First-principles data

formula & symmetry & case & functional & remark & result \\
\hline
(12$\bar{3}$2) IrCdSr$_{3}$O$_{6}$ surface & R$\bar{3}$c & - & DFT-r2SCAN & - & electron work function 3.11 eV \\
Nb$_{5}$PbSe$_{8}$ & C2/m & - & DFT-r2SCAN & - & cell volume per atom 21.1 Å³/atom \\
Cu$_{3}$Sc$_{2}$ & I4/mmm & - & G₀W₀@r2SCAN & - & τ$_{e}$ at 2 eV (G₀W₀) 4.6 fs; mean free path for inelastic scattering of 2 eV electrons at the G0W0 level 1.1 nm; mean free path for inelastic scattering of 5 eV electrons at the G0W0 level 0.3 nm; G0W0 quasiparticle lifetime of holes 2 eV below the Fermi level 6.9 fs; hole IMFP at 2 eV (G0W0) 2.1 nm \\
Cu$_{5}$Na$_{2}$Si$_{4}$O$_{14}$ & P$\bar{1}$ & temperature: 300, grain: 50, mass of: Na, mass: 133.0 & Boltzmann equation in r2SCAN+U, with Na's mass set to 133 & - & mean fractional linewidth ⟨Γ/ω⟩ at T = 300 K from the phonon BTE (r2SCAN+U, one element assigned a different mass) 2.14 %; off-diagonal fraction of the phonon thermal conductivity at 300 K in an r2SCAN+U BTE calculation with the mass of one atomic species changed 13.79 %; relative contribution of four-phonon processes to the scattering of heat-carrying modes at 300 K, from the r²SCAN+U Boltzmann transport equation with the atomic mass of one element modified 10.5 %; κ-weighted median phonon MFP at 300 K with mass substitution on one element (Boltzmann transport, r2SCAN with Hubbard U) 40.7 nm \\
TmSbO$_{4}$ & P$\bar{1}$ & - & DFT-HSE06 & 4f levels left out & calculated energy gap 4.33 eV \\
alpha-MoSi2 & I4/mmm & (001) surface & r2SCAN+rVV10 & - & surface energy per unit area 2.74 J/m^2 \\
MgCu$_{2}$Li$_{2}$Si$_{4}$O$_{12}$ & P$\bar{1}$ & - & DFT-HSE06 & with a line 81% as strong at 1083 cm⁻¹ & position of the strongest IR peak (HSE06) 945 cm-1 \\
Bi$_{3}$AsTe$_{6}$ & R3m & - & r2SCAN+rVV10 & - & theoretical density 7.33 g/cm³; energy relative to the most stable decomposition products 21 meV per atom; cohesive energy 2.75 eV atom⁻¹ \\
Zr$_{3}$SiO$_{8}$ & I$\bar{4}$2m & - & r2SCANh & - & ΔH$_{f}$ -3.57 eV atom⁻¹ \\
HfMgB$_{4}$ & P6/mmm & - & DFT-PBEsol & - & bulk modulus B$_{0}$ 189 GPa \\
double perovskite Ba2MnMoO6 & Fm-3m & - & DFT-HSE06 & - & birefringence Δn (λ = 193 nm, HSE06 bands) 0.022; 193 nm refractive index calculated with the HSE06 hybrid functional 1.87 \\
AgZn2InS4 & I-4 & - & DFT-HSE06 & - & calculated minimum direct energy gap 2.10 eV; theoretical density 4.51 g/cm³; energy relative to the most stable decomposition products 13 meV per atom \\
LaCr$_{3}$B$_{4}$O$_{12}$ & R32 & - & r2SCAN+U & - & bulk modulus B$_{0}$ 185 GPa \\
AuGdTe$_{2}$ & C2/m & - & DFT-r2SCAN & - & modulus of rigidity 16 GPa; Young modulus 42 GPa \\
BeCdS$_{2}$ & I$\bar{4}$2d & - & TASK & - & calculated direct–fundamental bandgap difference (TASK) 0.00 eV \\
Ba2Zn3In5 & Ibam & - & DFT-r2SCAN & - & theoretical density 6.56 g/cm³; energy relative to the most stable decomposition products 24 meV per atom; cohesive energy 2.49 eV atom⁻¹; D(E$_{F}$) 0.38 per eV per atom \\